Simulation summary

Compound	System	Theory	Remark	Result
bare wurtzite ZnO(10-10)	surface O atom (bonded to 3 Zn, and to C of the adsorbate; 0.3 Å below the adsorbate-free surface's top heavy atom) beside intact adsorbed HCOOH, coverage 0.75 per nm²	PBEsol ΔSCF on r2SCAN+rVV10 geometries	at best metastable, as a reacted form is lower	O 1s core-level binding energy (CLBE, from the surface's pre-adsorption vacuum level, aligned to one measured peak) 536.84 eV; binding energy offset of the oxygen 1s photoemission peak from the substrate's own peak 1.22 eV
Ge(100)-(2×1), with one OH and one H on each dimer, and every OH on the same side of the row	surface O atom (bonded to C of the adsorbate; accepting an H bond from O; 0.6 Å above the adsorbate-free surface's top heavy atom) beside reacted CO (turned into CHO2 (with OH from the slab, on Ge)), coverage 0.78 per nm²	r2SCAN ΔSCF on r2SCAN+rVV10 geometries	other products may be lower; less sure, as electrons probably drifted into a level that the hole pulls down	O 1s core-level binding energy (CLBE, from the surface's pre-adsorption vacuum level, aligned to one measured peak) 536.63 eV
OH-terminated m-HfO2(-111) (terminal OH: 2.3 nm⁻², bridging OH: 2.3 nm⁻²)	surface O atom (bonded to 3 Hf, and to W of the adsorbate; 1.2 Å below the adsorbate-free surface's top heavy atom) beside reacted W(NtBu)2(NMe2)2 (turned into C12H31N4OW (with OH from the slab, on Hf and O)), coverage = 0.57/nm2	r2SCAN ΔSCF on r2SCAN+rVV10 geometries	its lab check passed, but had no case like this; other products may be lower	O 1s core-level binding energy (CLBE, from the surface's pre-adsorption vacuum level, aligned to one measured peak) 535.17 eV; binding energy offset of the oxygen 1s photoemission peak from the substrate's own peak -0.04 eV; initial-state O 1s chemical shift referenced to the substrate signal -0.01 eV; O 1s final-state shift vs. the substrate line -0.03 eV
bare TiO2 rutile (110) surface	surface O atom (bonded to 2 Ti, and to Al of the adsorbate; level with the adsorbate-free surface's top heavy atom; one of 2 alike) beside the adsorbed product of the step AlMe3 → AlMe2* + Me*, coverage = 0.87/nm2	r2SCAN ΔSCF on r2SCAN+rVV10 geometries	its lab check passed, but had no case like this; the product may have lower forms	O 1s core-level binding energy (CLBE, from the surface's pre-adsorption vacuum level, aligned to one measured peak) 535.85 eV; binding energy offset of the oxygen 1s photoemission peak from the substrate's own peak -0.21 eV; initial-state O 1s chemical shift referenced to the substrate signal -0.56 eV; O 1s final-state shift vs. the substrate line 0.35 eV
bare (111) surface of cubic bixbyite Y2O3	surface O atom (bonded to H and 3 Y; 0.2 Å above the adsorbate-free surface's top heavy atom) beside reacted HCOOH (split into CHO2 (on Y) and H (on O)), coverage = 0.52/nm2	r2SCAN ΔSCF on r2SCAN+rVV10 geometries	its lab check passed, but had no case like this; other products may be lower	O 1s core-level binding energy (CLBE, from the surface's pre-adsorption vacuum level, aligned to one measured peak) 536.53 eV; binding energy offset of the oxygen 1s photoemission peak from the substrate's own peak 2.73 eV; initial-state O 1s chemical shift referenced to the substrate signal 1.34 eV; O 1s final-state shift vs. the substrate line 1.39 eV
β-Si3N4(0001) with 6.0 NH2 and 6.0 NH per nm²	O atom (in a molecule with no bond to the surface; bonded to C; accepting an H bond from N) of intact adsorbed EtCOOH, coverage 0.67 per nm²	HSE06 ΔSCF on r2SCAN+rVV10 geometries	its lab check passed, but had no case like this	O 1s core-level binding energy (CLBE, from the surface's pre-adsorption vacuum level, aligned to one measured peak) 535.67 eV
amorphous SiO2 surface at a coverage of 4.1 OH per nm²	surface O atom (bonded to H and Si, and to Nb of the adsorbate; level with the adsorbate-free surface's top heavy atom) beside the adsorbed product of the step O-H* + O-NbF4* → (O)2NbF3* + HF (earlier: NbF5 monomer binds at O-H and loses F as HF), coverage = 0.69/nm2	PBEsol ΔSCF on r2SCAN+rVV10 geometries	its lab check passed, but had no case like this; one small patch, and a learned potential made the glass; the surface is metastable, as it has a lower form; the product may have lower forms	O 1s core-level binding energy (CLBE, from the surface's pre-adsorption vacuum level, aligned to one measured peak) 539.94 eV; binding energy offset of the oxygen 1s photoemission peak from the substrate's own peak 1.78 eV
bare hexagonal La2O3(0001) surface	surface O atom (bonded to 3 La, and to Si of the adsorbate; 0.5 Å above the adsorbate-free surface's top heavy atom) beside reacted Si2H6 (split into SiH3 (on O) and SiH3 (on La)), coverage = 0.83/nm2	r2SCAN ΔSCF on r2SCAN+rVV10 geometries	its lab check passed, but had no case like this; other products may be lower; a little less sure, as it converged slowly	O 1s core-level binding energy (CLBE, from the surface's pre-adsorption vacuum level, aligned to one measured peak) 535.45 eV
bare, unpassivated (100) TiN	O atom (in C5O5W; bonded to C, and to Ti of the surface; one of 4 alike) of the adsorbed product of the step W(CO)6 → W(CO)5* + CO*, coverage = 0.86/nm2	r2SCAN ΔSCF on r2SCAN+rVV10 geometries	its lab check passed, but had no case like this; the program warned about the relaxation's electronic state; the product may have lower forms	O 1s binding energy (referenced to the Fermi level, calibrated to one measured line) 532.94 eV
hydroxylated monoclinic ZrO2(-111), with 4.5 bridging OH per nm²	surface O atom (bonded to H and Zr, and to Zr of the adsorbate; 0.4 Å above the adsorbate-free surface's top heavy atom) beside intact adsorbed ZrCp(NMe2)3, coverage 0.75 per nm²	r2SCAN ΔSCF on r2SCAN+rVV10 geometries	its lab check passed, but had no case like this; partly dissociated, with a bond stretched by over 18%; a bond of the surface opens	O 1s core-level binding energy (CLBE, from the surface's pre-adsorption vacuum level, aligned to one measured peak) 535.91 eV; binding energy offset of the oxygen 1s photoemission peak from the substrate's own peak 1.25 eV; initial-state O 1s chemical shift referenced to the substrate signal 0.57 eV; O 1s final-state shift vs. the substrate line 0.68 eV
bare, unpassivated (10-10) GaN	O atom (bonded to O, and to N of the surface) of intact adsorbed O2, coverage = 1.01/nm2	PBEsol ΔSCF on r2SCAN+rVV10 geometries	its lab check passed, but had no case like this; less sure, as electrons probably drifted into a level that the hole pulls down	O 1s core-level binding energy (CLBE, from the surface's pre-adsorption vacuum level, aligned to one measured peak) 538.17 eV
clean (0001) face of Al2O3 in the alpha phase	surface O atom (bonded to W of the adsorbate; 4.6 Å above the adsorbate-free surface's top heavy atom) beside reacted WCl6 (split into Cl5OW (with O from the slab, on Al) and Cl (on Al)), coverage = 0.73/nm2	PBEsol ΔSCF on r2SCAN+rVV10 geometries	its lab check passed, but had no case like this; other products may be lower; less sure, as electrons probably drifted into a level that the hole pulls down	O 1s core-level binding energy (CLBE, from the surface's pre-adsorption vacuum level, aligned to one measured peak) 537.03 eV; binding energy offset of the oxygen 1s photoemission peak from the substrate's own peak 1.56 eV
bare Ru(0001) surface	O atom (bonded to C and Hf, and to Ru of the surface; one of 3 alike) of intact adsorbed Hf(OiPr)4, coverage = 0.63/nm2	PBEsol ΔSCF on r2SCAN+rVV10 geometries	its lab check passed, but had no case like this	O 1s binding energy (referenced to the Fermi level, calibrated to one measured line) 531.08 eV
amorphous InGaZnO4 with 6.9 OH per nm²	O atom (in Cl2HOTi; bonded to H and Ti, and to Ga of the surface) of the adsorbed product of the step O-TiCl3* + H2O → O-TiCl2(OH)* + HCl (earlier: TiCl4 binds at O-H and loses Cl as HCl), coverage 0.86 per nm²	r2SCAN ΔSCF on r2SCAN+rVV10 geometries	its lab check passed, but had no case like this; one small patch, and a learned potential made the glass; the surface is metastable, as it has a lower form; the product may have lower forms	O 1s core-level binding energy (CLBE, from the surface's pre-adsorption vacuum level, aligned to one measured peak) 537.31 eV; binding energy offset of the oxygen 1s photoemission peak from the substrate's own peak 2.76 eV; initial-state O 1s chemical shift referenced to the substrate signal 1.35 eV; O 1s final-state shift vs. the substrate line 1.41 eV
(100) surface of Si0.5Ge0.5 with each dimer capped by OH at silicon and H at germanium, the groups alternating sides along the row	O atom (bonded to 2 Si of the surface) of reacted N2O (split into N2 (with no bond to the surface) and O (on Si)), coverage = 0.82/nm2	PBEsol ΔSCF on r2SCAN+rVV10 geometries	one random arrangement of the alloy; other products may be lower	O 1s core-level binding energy (CLBE, from the surface's pre-adsorption vacuum level, aligned to one measured peak) 535.67 eV
monoclinic HfO2(001) slab confined between the (001) faces of two Ti3AlC electrodes	O atom (bonded to 1 Al at 1.82 Å and 2 Hf at 2.06 to 2.10 Å; bonded to the added Al; 1.8 Å into the monoclinic HfO2(001) from the electrode's outer plane) at Al on Ti's site (in the electrode's outer plane) in a stack	LAK ΔSCF on r2SCAN geometries	atoms' shifts narrowly missed their lab check; one small model of the interface; the stack's own moments are left out; the oxide's binding energies are probably too high	O 1s BE (vs. E_F, calibrated to one measured line) 531.00 eV